HSE06-D3(BJ)//r2SCAN+rVV10 with a ωB97M-V cluster correction gives the etch step I(g) → I (on its neighbour Si), with the surface's Si-Si (the named bond) parted, and Si-H formed (the first reaction of I• near the Si-Si dimer bond of (*Si)2(*SiH)SiI) on Si(100)(2×1)-H, one H atop each dimer atom (1.18 nm^2 surface supercell) (remark: not checked against measurements; without the halogen atom's spin-orbit coupling) a reaction energy from the separated reactants to the product of -0.56 eV.
r2SCAN+rVV10 gives a gain peak (mostly the Si-H stretch of SiH bonded to two C and Si) in the infrared difference spectrum (after less before, reacting groups only, field normal to the surface, 20 cm-1 line width) of the step C2H2(g) → C2H2* (at the two atoms of one dimer (bare Si and bare Si)) on 3C-SiC(001)(2×1) covered with H elsewhere (supercell cross-section 1.5 nm²) (remark: not checked against measurements; the product may have lower forms) an IR intensity gained per cell (single-line equivalent at equal height) of 16 km/mol.
DFT-r2SCAN predicts that an In atom (neighbours O at 2.15, 2.19, 2.19, 2.24 and 2.38 Å; H at 1.85 Å; nearest metal Ga at 3.10 Å; 1.85 Å from the defect) at an O vacancy holding one H (charge -1; as H on metal; the missing O was bonded to 1 In and 2 Zn; nearest metals Zn at 1.6 Å, Zn at 1.8 Å, In at 1.8 Å, Zn at 2.8 Å and In at 2.9 Å) in amorphous 1:1:4 indium-gallium-zinc oxide (remark: such values missed their lab check, which had only other elements; a learned potential made the glass; metals trap two of the electrons, and in HSE06 such forms are almost never as stable as charge +1; the sign means little, as η is near 1) has a ¹¹⁵In NMR quadrupolar coupling parameter C_Q of 250 MHz and a η (EFG) of 0.95.
ωB97X-D3(BJ) gives the reactant complex of the gas-phase oxygen transfer IrCp + N2O → IrOCp + N2 (triplet) an α minus β electron population on the first reactant's atoms of 1.00.
r2SCAN+rVV10 with HSE06 band edges + a hydrogenic model with r2SCAN's band mass predicts that Au on Pb's site in galena (PbS) (Fm-3m) (in the growth that favours it most, with chemical potentials relative to the elements of 0 eV for Au and -1.16 eV for Pb) (remark: not checked against measurements) has an E_form at the VBM (q = 0) of 0.95 eV.
PBEsol on r2SCAN+rVV10 geometries predicts that a shorted capacitor of polar (Pca21) Hf0.5Zr0.5O2 (001) between Ti-ended TiN(111) electrodes (8 cation planes thick, ordered alloy, rock-salt TiN strained to fit the film, abrupt single-domain model, polarization counted from cubic fluorite, with La in place of all the outermost cations and 1/2 O removed for each outermost cation at its top interface, polarized toward the top interface) (remark: not checked against measurements; sensitive to spin; the reference film became distorted at an interface) has a ΔΦ_Bn (top interface, vs. stoichiometric interface) of 0.54 eV.
DFT-r2SCAN gives indium nitride (InN) (P63mc, hexagonal) (wurtzite-type, stretched along [10-10] with transverse and shear stresses relaxed to zero) a volumetric strain at a tensile strain of 1% of 0.4 %, a volumetric strain at a tensile strain of 2.5% of 0.9 %, a volumetric strain at a tensile strain of 5% of 1.8 %, a volumetric strain at a tensile strain of 7.5% of 2.6 %, a volumetric strain at a tensile strain of 10% of 3.4 % and a volumetric strain at a tensile strain of 12.5% of 4.2 %.
DFT-r2SCAN gives a pair made of substitutional Mg on the Zr site and substitutional Mg on the Zr site in monoclinic ZrO2 (net charge -2 e) (remark: such values missed their lab check) an initial-state O 1s BE shift vs. pristine bulk (one atom, 1.2 Å from defect center) of -1.09 eV, an initial-state O 1s BE shift vs. pristine bulk (one atom, 1.9 Å from defect center) of 1.55 eV, an initial-state O 1s BE shift vs. pristine bulk (one atom, 2.4 Å from defect center) of -0.80 eV, an initial-state O 1s BE shift vs. pristine bulk (one atom, 2.7 Å from defect center) of -0.73 eV, an initial-state O 1s BE shift vs. pristine bulk (one atom, 2.9 Å from defect center) of -0.64 eV and an initial-state O 1s ΔBE referenced to the defect-free host (1 atom, distance to defect center 3.0 Å, algebraic minimum over 2 nonequivalent sites at that distance) of -0.68 eV.
DFT-r2SCAN predicts that an O atom (bonded to 1 In and 2 Ga; 3.22 Å from the defect) at an O vacancy (charge +2; the missing O was bonded to 2 In and 1 Ga; nearest metals In at 2.3 Å, Ga at 2.6 Å, In at 2.8 Å, Zn at 3.0 Å and In at 3.8 Å) in amorphous 4:1:1 indium-gallium-zinc oxide (remark: such values missed their lab check; a learned potential made the glass; the sign means little, as η is near 1) has a ¹⁷O quadrupole coupling constant (C_Q) of 4.96 MHz and a η (EFG) of 0.99.
ωB97X-D3(BJ) gives gaseous Ta(CH3S)(CH3)2Cl2 a total dipole moment of 1.49 D.
DFT-r2SCAN gives Ge3N4 (P63/m, hexagonal) (isostructural with β-Si3N4, [2-1-10] tensile strain under uniaxial stress conditions) an E_strain at tensile strain ε = 15% of 191.4 meV per atom, an E_strain at tensile strain ε = 17.5% of 254.4 meV per atom, an E_strain at tensile strain ε = 18.8% of 287.6 meV per atom and an E_strain at tensile strain ε = 19.4% of 304.6 meV per atom.
PBEsol on HSE06 geometries predicts that a pair made of substitutional Al on the Sn site and substitutional Nb on the Sn site in cassiterite (SnO2) (charge +1, spin 1/2, about Cs symmetry, nucleus: Al with 6 O at 1.90 to 2.17 Å, part of the defect, 2.03 Å from the atom with the most spin) has a ²⁷Al nuclear quadrupole coupling constant (NQCC) of 5.02 MHz and a net spin within the atom's Voronoi cell of -0.006 electrons.
HSE06-D3(BJ)//r2SCAN+rVV10 gives the reaction Cl(g) + H* → HCl(g) (abstraction by a radical) at a surface Sn atom next to Ge on H-covered Ge(001)-2×1 (periodic surface cell, 2.56 nm²) (remark: not checked against measurements) a reaction energy ΔE, separated reactants → separated products of -1.74 eV, an energy change from separated reactants to products still adsorbed on the surface of -1.98 eV and a product desorption energy of 0.24 eV.
r2SCAN+rVV10 predicts that a single Na adatom on free-standing pristine monolayer 1H-WSe2 under 6% biaxial tensile strain (activated state for permeation through the membrane) has an atom–sheet distance, measured from the sheet's mid-plane of 0.44 Å, a Q_B(Na) of 0.80 e, an atomic moment of sodium by Hirshfeld analysis of 0.04 μ_B, a total magnetization of 1 μ_B, a minimum Na–Se distance of 2.53 Å and a minimum Na–W distance of 2.65 Å.
DFT-r2SCAN predicts that substitutional N on the O site in monoclinic HfO2 (P21/c, monoclinic) (threefold O site, charge +4, 1 unpaired electron(s), N relaxed off-site into an interstitial-plus-vacancy-like configuration) has a smallest eigenvalue of the on-site force-constant matrix of N of 7.0 eV/Å², an intermediate principal on-site spring constant k_mid of nitrogen of 29.4 eV/Å² and an on-site force constant of N along the stiffest direction of 37.7 eV/Å².
r2SCAN+rVV10 gives the reaction Si-C + H2 → Si-H + H-C of one molecule with one Si-C bond in amorphous SiCN:H dielectric whose H atomic fraction is 21% (represented by Si46N32C26H28) (at one 1.9 Å bond picked for a low product, with the attacked Si bonded to 2 N and 2 C, and the leaving C to 3 Si at angles of 110° and 117° to the bond, in the product) (remark: the glass is a bond-switching model; other bonds change too) a Si–C distance (attacked atom to leaving atom) of 3.39 Å, a distance from the molecule-derived attacking H to the attacked Si site of 1.44 Å, an internuclear distance r between the attacking and transferred H atoms of the molecule of 1.94 Å and a leaving C–transferred H separation of 1.08 Å.
DFT-r2SCAN gives amorphous tin zinc oxide (Sn:Zn = 1:2 in atomic ratio) with interstitial hydrogen (H in a hydroxyl, charge state q = +1, hydroxyl O attached to Sn at 2.04 Å and to Zn at 2.15 Å, next O 1.71 Å from this H) (remark: a learned potential made the glass; this method's wavenumbers just missed their lab check) a harmonic O–H stretch wavenumber of 3418 cm^-1, an O–H bond distance of 0.978 Å and a Bader charge of the hydrogen atom of 0.60 e.
optB86b-vdW on r2SCAN geometries predicts that Y diffusion via vacancies in nickel silicide (Ni2Si) (Pnma, orthorhombic) (Ni sublattice, paired with V_Ni, lattice parameters b < a < c) (remark: not checked against measurements; an upper bound; activation energies built on it missed their lab check) has a diffusion barrier along [100] of 1.53 eV, an upper limit on the migration energy for diffusion in all three dimensions of 1.86 eV and an energy of the highest solute–vacancy exchange transition state above the lowest-energy solute–vacancy pair of 1.04 eV.
r2SCAN molecular dynamics gives one impact of a neutral 50 eV Ar atom on amorphous SiO2 with 2.1 OSiMe3 and 2.1 OH per nm² (incident along the normal, aimed at a point 0.1 Å from the highest Si atom, on a line that passes 1.55 Å from H 1.8 Å above the top and 1.67 Å from H 1.9 Å above the top, slab at 0 K) (remark: not checked against measurements; the total energy wasn't well conserved; one trajectory, not a mean; a learned potential made the glass) a final kinetic energy of the scattered Ar atom of 1.37 eV and an E_f/E_i of the scattered Ar of 2.7 %.
LAK on r2SCAN geometries gives an O atom (bonded to 2 Ga and 1 Zn; 3.48 Å from the defect) at an O vacancy (charge +2; the missing O was bonded to 1 In, 1 Ga and 1 Zn; nearest metals Zn at 2.4 Å, Ga at 2.8 Å, In at 2.9 Å, Ga at 3.1 Å and Ga at 3.2 Å) in amorphous 1:2:1 indium-gallium-zinc oxide (remark: such values missed their lab check; a learned potential made the glass) a ¹⁷O quadrupole coupling constant (C_Q) of 4.15 MHz.
LC-ωPBE gives Si dangling bond with two Si and one O back bonds near the Si(001)/HfO2 interface (0.6 Å into the Si from interface 2, the lower (001) face of Si against HfO2, total charge 0, reaction: Si• + H2O → Si-OH + H) (remark: one path at one site in one model; the released atom ends up bonded, not free; an end point may not be fully relaxed; not checked against measurements) a final-state energy on the reaction path, measured from the unreacted neutral dangling bond and isolated H2O of -0.65 eV.
harmonic transition-state theory on optB88-vdW//rev-vdW-DF2 gives the reaction Ni(EtCp)2* → Ni(EtCp)* + (EtCp)* on Ni/Si-terminated NiSi(111) precovered with 2.6 Si per nm² (1.54 nm² cell) (remark: the same calculation in rev-vdW-DF2 missed its lab check on clean surfaces' barriers; DFT didn't follow the whole path; may be too fast, as any rise to the separated fragments isn't counted) a log10 of the rate constant of the forward reaction in s⁻¹ at 200 °C of -0.7, a log10 of the rate constant of the forward reaction in s⁻¹ at 300 °C of 1.6, a log10 of the rate constant of the forward reaction in s⁻¹ at 400 °C of 3.3 and a base-10 logarithm of the reactive sticking coefficient at 300 °C of -2.7.
rev-vdW-DF2 predicts that I-precovered (5.5 atoms/nm²), Si-terminated C54-TiSi2(111) with adsorbed Ti(C6H6)2 (cell cross-section 1.82 nm^2) (remark: this method missed its lab check on clean surfaces; it binds differently on the clean surface) has a ΔΔE_ads vs. clean surface (positive = weaker binding) of -0.12 eV.
r2SCAN on r2SCAN+rVV10 geometries predicts that an O atom (in C5MoO5; bonded to C; one of 3 alike) of reacted Mo(CO)6 (split into C5MoO5 (on N and Si) and CO (on N and Si)) on adsorbate-free β-Si3N4(0001) (at a coverage of 0.67/nm²) (remark: the surface is metastable, as it has a lower form; other products may be lower) has a Bader effective charge of oxygen in the ground state of -1.12 e, a q_Bader(O) with the core hole (hole charge included) of -0.68 e, an adsorbate's uptake of Bader electrons in response to core ionisation (overstates the charge transfer) of 0.40 and a difference between the highest and lowest initial-state O 1s shifts of like atoms of 0.45 eV.
r2SCAN+rVV10//rev-vdW-DF2 gives the reaction Cu(acac)2(g) + HCHO(g) → Cu(s) + 2 CH3CCH(g) + 2 CH2CO(g) + CO(g) + 2 H2O(g) (acac: acetylacetonate) (remark: this method missed its lab check, putting depositions too far uphill) a reaction energy from total electronic energies of 6.58 eV, a reaction free energy at 200 °C with each gas at 1 bar of 2.19 eV, a reaction free energy at 300 °C with each gas at 1 bar of 1.36 eV and a reaction free energy at 400 °C with each gas at 1 bar of 0.55 eV.
ωB97M-V/SMD//B3LYP-D4 predicts that the first transition state in the aqueous cleavage of the Si-N bond of Si(CH3)(OH)2-NHSiH3 (a cluster model of SiCN) by water (helped by NH3) (3 further explicit waters, etchant at 1 mol/L, associative path; at this point: Si-O forms and H transfer) has a Wiberg bond index of the Si–N bond to the leaving group of 0.76, an IAO charge on the central Si atom of 1.72 e, an intrinsic atomic orbital (IAO) charge of the departing nitrogen of -1.18 e and a WBI of the forming Si–O bond of 0.35.
r2SCAN ΔSCF predicts that an Al atom (bonded to 4 O at 1.83 to 1.92 Å and 1 W at 3.22 Å; 2.0 Å from the defect's centre; 2.8 Å into the amorphous Al2O3 from the electrode's outer plane) at an O vacancy (1.4 Å outside the electrode's outer plane) in a stack of amorphous Al2O3 between W(110) electrodes with 6.2 more O per nm² (remark: atoms' shifts narrowly missed their lab check; one small model of the interface; the stack has a lower, rebuilt form; the frozen core made Al's shifts 12% off in test molecules) has an Al 2p core-level shift (CLS) referenced to the same atom in the defect-free cell of -0.63 eV.
LAK on r2SCAN geometries gives zinc-doped germanium (Fd-3m) with a substitutional dopant concentration of 3.4×10²⁰ cm⁻³ (0.781 at.%) (neutral dopants arranged periodically, fixed undoped r2SCAN cell, without spin-orbit interaction, E_c evaluated at L) (remark: not checked against measurements) a depth of the Fermi level below the VBM (pristine host, same hole density, compensating jellium) of 0.321 eV.
ωB97M-V/SMD//B3LYP-D4 predicts that peroxyacetic acid/HF oxidation of the Ge-Ge bond in GeH(GeH3)(OH)-GeH3, a cluster model of germanium, in water (1 mol dm⁻³ preassociated etchant, 3 further water molecules treated explicitly, oxidation in more than one elementary step) (remark: this method missed its lab check; the vibrations don't confirm a saddle) has a ΔE_elec of TS1 (Ge–O formation, H transfer) vs. separated reactants of -13.7 kJ mol⁻¹.
RPBE//rev-vdW-DF2 predicts that the reaction HMe-amd* → Me-amd* + H* on Al-terminated Ni2Al3(10-11) (HMe-amd: N,N'-dimethylacetamidine, Me-amd: N,N'-dimethylacetamidinate) (remark: not checked against measurements) has a ΔE_rxn (species adsorbed separately) of -0.82 eV.
r2SCAN+rVV10 gives the ligand transfer F* + HCl → Cl* + HF, which hands Cl to a top In atom (originally bonded to 6 F) on (01-12) surface of InF3 (1.17 nm^2 surface supercell) (remark: this method missed its lab check on barriers; a more strongly bound state lies off this path) an overall activation energy with desorption included, taken as the largest climb from any state to a later one of 0.74 eV.
DFT-PBEsol predicts that boundary diffusion of P in hcp Ru along the (11-23)[1-100] symmetric tilt boundary (remark: the same calculation in r2SCAN missed its lab check) has a segregation energy relative to the most stable site in bulk Ru (negative = favourable) of -1.69 eV.